{"compound": "PbCdSnTe3", "space_group": "#156", "system": "+3.6% (0001) biaxial strain", "method": "DFT-LDA", "calculated electronic band gap [eV]": 0.0}
{"compound": "SnCd4SSe4", "space_group": "R3m", "method": "rev-vdW-DF2", "calculated electronic band gap [eV]": 0.0}
{"compound": "HfZrS2Se2", "space_group": "P3m1", "method": "DD-RSH-CAM", "calculated electronic band gap [eV]": 1.4}
{"compound": "Cs2KYBr6", "space_group": "#225", "system": "(001) biaxial strain, ε∥ = +3.6%, ε⊥ = 0", "method": "evGW0@PBEsol", "calculated electronic band gap [eV]": 6.7}